Within HSE06, triclinic CoCs3FeN4W in P-1 is found to have a calculated band gap of 2.04 eV.

orthorhombic In3LuO6 in I212121 was studied in HSE06, where its calculated band gap equals 3.13 eV.

Measurements on BMo (β, Cmcm) find a band gap of 0 eV (metallic, no gap). orthorhombic BMo in Pnma was studied in r2SCAN, where its calculated band gap equals 0.00 eV.

monoclinic Cl5CuNa4 in P21/m was studied in r²SCANh, where its calculated band gap equals 4.45 eV.

Within HSE06, orthorhombic O4SnTi in Cmmm is found to have a calculated band gap of 3.47 eV.

hexagonal AlO3Sc in P63cm was studied in r2SCAN, where its calculated band gap equals 5.15 eV.

cubic As3O6Sb in P4332 was studied in HSE06, where its calculated band gap equals 4.95 eV.

monoclinic Ag8As7GdO32SiSr7 in Cm was studied in r2SCAN, where its calculated band gap equals 2.07 eV.

tetragonal K3MoO5 in I4/mmm was studied in r2SCAN, where its calculated band gap equals 2.19 eV.

monoclinic AgRbS2SeZr in P21/m was studied in r2SCAN, where its calculated band gap equals 0.67 eV.

monoclinic CmSb12As11Te36 in Cm was studied in HSE06, where its calculated band gap equals 0.58 eV.

orthorhombic InLaN2 in Pmc21 was studied in HSE06, where its calculated band gap equals 1.58 eV.